crystal, symmetry, system, theory, remark, result
(3-2-12) Sr6YGa(BO3)6 surface, "R-3, No. 148", "top layer O, then O and 2 O, from the bulk band edges", r2SCAN, -, ionisation energy 6.5 eV
hexagonal perovskite BaNiO3, -, Y incorporated on the Ba sublattice, r2SCAN with HSE06 band edges, further charges may be stable, ZPL position for hole capture by a center of charge 0 2.26 eV; reorganisation energy λ for hole capture by a centre of charge 0 0.88 eV; average phonon energy for hole capture in charge state 0 48 meV; lower bound to the Huang-Rhys S factor for hole capture at a centre in charge state 0 18.1; classical barrier ΔE_b for non-radiative hole capture in the 0 charge state 0.55 eV; emission peak energy for radiative hole capture in charge state 0 1.38 eV